SrPb4Se2S3 [Immm, no. 71] by PBEsol (remark: doubtful) -> average high-frequency dielectric constant 14.18, direction-averaged n(0) 3.766
ScIn2AlN4 [Cmmm, no. 65] by PBEsol (remark: doubtful) -> average high-frequency dielectric constant 8.684, direction-averaged n(0) 2.947
MgAl2Se2S2 [P2, no. 3] by LDA -> average high-frequency dielectric constant 5.311, direction-averaged n(0) 2.305
Rb2NaIrCl6 [Fm-3m, no. 225] by PBEsol -> average high-frequency dielectric constant 3.227, direction-averaged n(0) 1.796, optical birefringence (extraordinary minus ordinary) 0.000
GaAsO4 [Cmmm, no. 65] by PBEsol (remark: doubtful) -> average high-frequency dielectric constant 4.714, direction-averaged n(0) 2.171
K2MgGeSe2S2 [C2] by r2SCAN -> average high-frequency dielectric constant 4.322, direction-averaged n(0) 2.079
CsLiAgCl2I [P21, no. 4] by PBEsol -> average high-frequency dielectric constant 3.195, direction-averaged n(0) 1.787
Ag2AuTlTiS4 [P-42m, no. 111] by PBEsol -> average high-frequency dielectric constant 7.327, direction-averaged n(0) 2.707